Computed values

With rVV10, we obtain for a neutral tellurium antisite on the germanium site (site 2 of 3) in ordered Sn$_{0.25}$Ge$_{0.75}$Te (No. 6) (supercell size: 32 atoms, reference: pure elements) a formation energy of 1.09 eV.
Calculations on a neutral cobalt antisite on the platinum site in Ir$_{2}$CoPt intermetallic (No. 160) (supercell size: 36 atoms, reference: pure elements) with r2SCAN yield a formation energy of -0.18 eV.
Calculations on a neutral B interstitial in LaAgSb2 (P4/nmm) (32-atom cell, from the pure elements) with r2SCAN yield a formation energy of 2.77 eV.
Calculations on the (0001) surface of Mg2PdAl (P63/mmc) (8.6 Å film) with r2SCAN+SOC yield a density of states within about 0.2 eV of the Fermi level of 0.294 states/eV per atom.